Calculated properties

## O vacancy with added H near the amorphous HfO2/amorphous Al2O3 interface, depth in a-Al2O3 = 5.0 Å, relative to interface 1
HISS results
remark: one site in one model; the defect moves or rebonds away from this site; an unsure charge correction; a lower structure may be missing; the passivant doesn't stay bonded at the defect; not checked against measurements
E_bind of H (isolated-atom reference, positive = stable against loss of the atom), same charge +2 with and without the atom: -0.95 eV

## N substituting for O together with added H near the amorphous SiO2/amorphous InGaZnO4 interface (structural model 2), depth in a-InGaZnO4 = 6.4 Å, relative to interface 1
HSE06 results
remark: one site in one model; its depth differs with its charge; not checked against measurements
E_bind of H (isolated-atom reference, positive = stable against loss of the atom), same charge 0 with and without the atom: 4.43 eV
Eb(H) at EF = EC of a-InGaZnO4 (vs. free H atom, Eb > 0 means bound): 3.05 eV

## Ga vacancy decorated with H near the interface of a SiO2 overlayer on the polar faces of GaN, SiO2/GaN interface 1, gallium-polar (0001) orientation of the GaN, 3.3 Å into the GaN
r2SCAN results
remark: one site in one model; a broken-symmetry spin state; not checked against measurements
E_bind of H (isolated-atom reference, positive = stable against loss of the atom), same charge +1 with and without the atom: 4.74 eV

## N on Si's site with added H near the interface of HfO2 on Si(001), 2.1 Å into the Si from interface 1, the upper (001) face of Si against HfO2
r2SCAN results
remark: one site in one model; its depth differs with its charge; not checked against measurements
E_bind of H (isolated-atom reference, positive = stable against loss of the atom), same charge +1 with and without the atom: 2.57 eV

## F on N's site with added H near the interface of Si3N4 on the polar faces of GaN, 1.2 Å into the GaN from interface 1, the Ga face, (0001), of GaN against Si3N4
HISS results
remark: one site in one model; its depth differs with its charge; not checked against measurements
E_bind of H (isolated-atom reference, positive = stable against loss of the atom), same charge +2 with and without the atom: 1.60 eV
H BE w.r.t. isolated atom (Fermi level at GaN VB maximum, positive = bound): 4.39 eV
H binding energy relative to the gas-phase atom (positive when bound, EF midway between the VBM and CBM of GaN): 2.36 eV

## an O vacancy with added H near the interface of monoclinic HfO2(001) on amorphous SiO2, 0.6 Å into the amorphous SiO2 from interface 1
HSE06 results
remark: one site in one model; the passivant doesn't stay bonded at the defect; a nearby site is lower; a lower state of another sort isn't counted; includes a wider rearrangement of the stack; not checked against measurements
binding energy (positive if bound) relative to a free H atom (Fermi level at the VBM of monoclinic HfO2): 4.66 eV
binding energy (positive if bound) relative to a free H atom (Fermi level at mid-gap of monoclinic HfO2): 1.82 eV

## P on Si's site with added H near the interface of HfO2/SiO2 on Si(001), top interface SiO2/Si(001), no. 1, 3.1 Å on the Si side
HISS results
remark: one site in one model; the passivant doesn't stay bonded at the defect; not checked against measurements
hydrogen binding energy referenced to the free atom for a Fermi level at the silicon valence band edge (positive when bound): 1.19 eV
dissociation energy to release a free H atom with the Fermi level at midgap of Si (positive if bound): 1.29 eV
dissociation energy to release a free H atom with the Fermi level at the CBM of Si (positive if bound): 2.00 eV

## B on Si's site with added H near the interface of nitrided SiO2 on the polar faces of 4H-SiC, 3.7 Å deep on the 4H-SiC side of interface 1, nitrided SiO2/Si-face 4H-SiC(0001)
HISS results
remark: one site in one model; not checked against measurements
E_bind of H (isolated-atom reference, positive = stable against loss of the atom), same charge 0 with and without the atom: 3.86 eV
E_bind of H (isolated-atom reference, positive = stable against loss of the atom), same charge -1 with and without the atom: 1.23 eV
BE vs. free H atom (EF at 4H-SiC VB edge, positive = bound): 3.86 eV
E_bind(H) (isolated-atom reference, exothermic positive, EF at midgap of 4H-SiC): 3.47 eV
binding energy with respect to free atomic hydrogen for a Fermi level at the 4H-SiC conduction-band edge (positive means favourable): 1.64 eV

## N on Si's site with added H near the interface of nitrided SiO2 on Si(001), 2.6 Å from interface 1 on the Si side
HSE06 results
remark: one site in one model; includes a wider rearrangement of the stack; not checked against measurements
E_bind of H (isolated-atom reference, positive = stable against loss of the atom), same charge -1 with and without the atom: 3.37 eV
E_bind of H (isolated-atom reference, positive = stable against loss of the atom), same charge -2 with and without the atom: 3.17 eV
dissociation energy to release a free H atom with the Fermi level at the CBM of Si (positive if bound): 3.37 eV

## N dangling bond back-bonded to two Si with H added, near the interface of Si3N4 with the polar faces of Al0.25Ga0.75N, amorphous Si3N4 on Al0.25Ga0.75N(000-1) (N face), interface no. 2, 3.4 Å from the interface into the Si3N4
HSE06 results
remark: one site in one model; a lower structure may be missing; a form with H as a separate proton is probably lower; not checked against measurements
E_bind of H (isolated-atom reference, positive = stable against loss of the atom), same charge 0 with and without the atom: 4.41 eV

## trivalent germanium center (three Ge-Ge back bonds) plus added hydrogen near the (001) Ge/SiO2 boundary, 1.0 Å from interface 2 on the Ge side
HISS results
remark: one site in one model; a lower structure may be missing; not checked against measurements
E_bind of H (isolated-atom reference, positive = stable against loss of the atom), same charge 0 with and without the atom: 3.20 eV
hydrogen binding energy referenced to the free atom for a Fermi level at the germanium valence band edge (positive when bound): 3.20 eV
dissociation energy to release a free H atom with the Fermi level at midgap of Ge (positive if bound): 2.93 eV
dissociation energy to release a free H atom with the Fermi level at the CBM of Ge (positive if bound): 2.47 eV

## H added to a regular Si-Si bond near the interface of SiO2 on unstrained Si0.25Ge0.75(001), 0.7 angstroms inside the Si0.25Ge0.75 from interface 2
HISS results
remark: one site in one model; not checked against measurements
E_bind of H (isolated-atom reference, positive = stable against loss of the atom), same charge 0 with and without the atom: 1.24 eV
H BE w.r.t. isolated atom (Fermi level at Si0.25Ge0.75 VB maximum, positive = bound): 1.83 eV
H binding energy relative to the gas-phase atom (positive when bound, EF midway between the VBM and CBM of Si0.25Ge0.75): 1.27 eV

## V_O + H near the HfO2/Ge(001) interface, 0.4 Å inside the amorphous HfO2 layer from interface 1, the top (001) Ge face
HISS results
remark: one site in one model; includes a wider rearrangement of the stack; the carrier is trapped on other atoms nearby; the passivant doesn't stay bonded at the defect; not checked against measurements
E_bind of H (isolated-atom reference, positive = stable against loss of the atom), same charge +1 with and without the atom: 4.24 eV

## substitutional W on an Ga site with added H near the amorphous HfO2/amorphous InGaZnO4 interface, depth in a-InGaZnO4 = 1.4 Å, relative to interface 1
HISS results
remark: one site in one model; includes a wider rearrangement of the stack; not checked against measurements
E_bind of H (isolated-atom reference, positive = stable against loss of the atom), same charge +3 with and without the atom: 1.80 eV
E_bind of H (isolated-atom reference, positive = stable against loss of the atom), same charge +2 with and without the atom: 2.60 eV

## Zn on Ga's site with added H near the interface of Al2O3 on GaN(0001), 3.4 Å into the GaN from interface 1, the Ga face, (0001), of GaN against Al2O3
r2SCAN results
remark: one site in one model; not checked against measurements
E_bind of H (isolated-atom reference, positive = stable against loss of the atom), same charge 0 with and without the atom: 3.52 eV
H BE w.r.t. isolated atom (Fermi level at GaN VB maximum, positive = bound): 3.52 eV
H binding energy relative to the gas-phase atom (positive when bound, EF midway between the VBM and CBM of GaN): 2.54 eV
energy released on binding a free H atom with the Fermi level at the bottom of the GaN conduction band: 1.36 eV

## an N dangling bond (backed by three Ga) with added H near the interface of HfO2 on GaN(0001), 1.2 Å into the GaN from interface 2, the N face, (000-1), of GaN against HfO2
HSE06 results
remark: one site in one model; a lower structure may be missing; not checked against measurements
E_bind of H (isolated-atom reference, positive = stable against loss of the atom), same charge 0 with and without the atom: 4.69 eV
H BE w.r.t. isolated atom (Fermi level at GaN VB maximum, positive = bound): 4.69 eV
H binding energy relative to the gas-phase atom (positive when bound, EF midway between the VBM and CBM of GaN): 3.79 eV
energy released on binding a free H atom with the Fermi level at the bottom of the GaN conduction band: 2.19 eV

## C on O's site with added H near the interface of amorphous Al2O3 on β-Ga2O3(-201), depth 0.8 Å in β-Ga2O3 (from interface 1)
HSE06 results
remark: one site in one model; the passivant doesn't stay bonded at the defect; not checked against measurements
E_bind of H (isolated-atom reference, positive = stable against loss of the atom), same charge +1 with and without the atom: 3.81 eV

## V_O–H complex near the interface of Al2O3 with In-terminated InAs(001), 0.4 Å into the amorphous Al2O3 from interface 1, the upper cation-terminated (001) face of InAs against Al2O3
HISS results
remark: one site in one model; not checked against measurements
E_bind of H (isolated-atom reference, positive = stable against loss of the atom), same charge 0 with and without the atom: 2.25 eV

## substitutional N on an O site with added H near the amorphous Al2O3/amorphous InGaZn4O7 interface, depth in a-InGaZn4O7 = 2.2 Å, relative to interface 1
HISS results
remark: one site in one model; includes a wider rearrangement of the stack; the passivant doesn't stay bonded at the defect; not checked against measurements
E_bind of H (isolated-atom reference, positive = stable against loss of the atom), same charge +3 with and without the atom: 3.63 eV

## Si on Al's site with added H near the interface of amorphous Al2O3 on amorphous InGaZnO4, 0.9 Å into the amorphous Al2O3 from interface 1
r2SCAN results
remark: one site in one model; the passivant doesn't stay bonded at the defect; not checked against measurements
energy gain on capture of a free H atom (positive if bound), Fermi level at the a-InGaZnO4 valence band maximum: 4.69 eV
E_bind of H (isolated-atom reference, positive = stable against loss of the atom), EF at mid-gap of amorphous InGaZnO4: 3.93 eV
Eb(H) at EF = EC of a-InGaZnO4 (vs. free H atom, Eb > 0 means bound): 3.18 eV

## O vacancy with added H near the interface of orthorhombic Hf0.5Zr0.5O2(100) on amorphous Al2O3, depth in a-Al2O3 = 0.7 Å, relative to interface 1
HSE06 results
remark: one site in one model; not checked against measurements
E_bind of H (isolated-atom reference, positive = stable against loss of the atom), same charge +1 with and without the atom: 3.74 eV
binding energy (positive if bound) relative to a free H atom (Fermi level at the CBM of orthorhombic Hf0.5Zr0.5O2): 2.93 eV

## C on O's site with added H near the interface of amorphous Al2O3 on amorphous In3GaZn2O8, 0.3 Å into the amorphous Al2O3 from interface 1
HSE06 results
remark: one site in one model; includes a wider rearrangement of the stack; its depth differs with its charge; not checked against measurements
E_bind of H (isolated-atom reference, positive = stable against loss of the atom), same charge +3 with and without the atom: 4.50 eV
E_bind of H (isolated-atom reference, positive = stable against loss of the atom), same charge +1 with and without the atom: 3.76 eV

## V_S–H complex near the a-SiO2/1L-MoS2 interface, distance to interface 1 = 1.5 Å, in 1L-MoS2
r2SCAN+rVV10 results
remark: one site in one model; a nearby site is lower; a lower state of another sort isn't counted; includes a wider rearrangement of the stack; not checked against measurements
E_bind of H (isolated-atom reference, positive = stable against loss of the atom), same charge -2 with and without the atom: 2.70 eV

## C on O's site with added H near the interface of amorphous Al2O3 on bixbyite In2O3(001), 0.4 Å into the amorphous Al2O3 from interface 1
HSE06 results
remark: one site in one model; includes a wider rearrangement of the stack; not checked against measurements
E_bind of H (isolated-atom reference, positive = stable against loss of the atom), same charge +3 with and without the atom: 3.10 eV
E_bind of H (isolated-atom reference, positive = stable against loss of the atom), same charge +2 with and without the atom: 2.85 eV
E_bind of H (isolated-atom reference, positive = stable against loss of the atom), same charge +1 with and without the atom: 2.85 eV
E_bind of H (isolated-atom reference, positive = stable against loss of the atom), same charge 0 with and without the atom: 3.83 eV

## near-interface O dangling-bond defect (O bonded to two Hf) with additional H in a-HfO2/monolayer MoS2, depth in a-HfO2 = 1.5 Å, relative to interface 2
HISS results
remark: one site in one model; a lower structure may be missing; not checked against measurements
E_bind of H (isolated-atom reference, positive = stable against loss of the atom), same charge 0 with and without the atom: 5.12 eV
binding energy (positive if bound) relative to a free H atom, Fermi level at the VBM of monolayer MoS2: 4.49 eV
atomic H binding energy (positive if bound), EF at mid-gap of single-layer MoS2: 4.69 eV
passivation energy relative to a free H atom (positive for binding), EF at the conduction-band edge of monolayer MoS2: 3.62 eV

## an N vacancy with added H near the interface of Al2SiO5 on GaN(0001), 1.5 Å into the GaN from interface 1, the Ga face, (0001), of GaN against Al2SiO5
HSE06 results
remark: one site in one model; the defect moves or rebonds away from this site; the passivant doesn't stay bonded at the defect; not checked against measurements
E_bind of H (isolated-atom reference, positive = stable against loss of the atom), same charge +1 with and without the atom: 1.21 eV

## V_O–H complex near the interface of Al2O3 with Ga-terminated GaAs(001), 0.1 Å into the amorphous Al2O3 from interface 1, the upper cation-terminated (001) face of GaAs against Al2O3
HISS results
remark: one site in one model; includes a wider rearrangement of the stack; not checked against measurements
E_bind of H (isolated-atom reference, positive = stable against loss of the atom), same charge +1 with and without the atom: 1.97 eV
E_bind of H (isolated-atom reference, positive = stable against loss of the atom), same charge 0 with and without the atom: 1.58 eV
energy released on binding a free H atom with the Fermi level at the bottom of the GaAs conduction band: 2.34 eV

## O vacancy with added H near the amorphous ZrO2/amorphous Al2O3 interface, depth in a-Al2O3 = 0.1 Å, relative to interface 1
r2SCAN results
remark: one site in one model; the defect moves or rebonds away from this site; a lower structure may be missing; the passivant doesn't stay bonded at the defect; includes a wider rearrangement of the stack; not checked against measurements
energy gain on capture of a free H atom (positive if bound), Fermi level at the a-ZrO2 valence band maximum: 4.50 eV
E_bind of H (isolated-atom reference, positive = stable against loss of the atom), EF at mid-gap of amorphous ZrO2: 2.50 eV